According to HSE06, an interstitial C atom close to the interface between SiO$_{2}$ and 4H-SiC(1$\bar{1}$00) (d = 6.2 Å into 4H-SiC (interface 2), q = +2: 1 C + 2 Si bonded, q = -2: 4 Si bonded) (remark: one site in one model) has a spin-only total magnetic moment of the supercell, charge state +1 of 1 μB, a distance from the C atom to its nearest bonded neighbour, C, charge state +1 of 1.302 Å, an IAO-based partial atomic charge on C at total charge +1 of -0.40 e and a Hirshfeld spin moment of the C atom carrying the most spin, charge state +1 of 0.35 μB.